Simulation summary

SevenNet-l3i5 (machine-learned potential) predicts that Pb4SSeTe2 in P4/mmm has a V/N of 32.2 Å^3/atom.

HSE06 predicts that Au2Zn3Ga3 in R32 has a V/N of 16.3 Å^3/atom.

HSE06+D3 predicts that Al2Se5 in C2/m (at 3 GPa) has a V/N of 22.5 Å^3/atom.

PET-OMat-S (machine-learned potential) predicts that Mn2N (dimanganese nitride) in Pnnm ((001) in-plane biaxial strain of +1%) has a V/N of 9.9 Å^3/atom.